DFT results

Formula & Symmetry & Method & Remark & W$_{2}$SnS$_{4}$Se$_{2}$–W$_{2}$SnTe$_{4}$Se$_{2}$ mixing energy (Cm endmembers as reference) [meV atom⁻¹] \\
\hline
W4Sn2TeS7Se4 & P1 & r2SCAN+rVV10 & doubtful: it includes the strain energy of another functional's geometry & 13.59 \\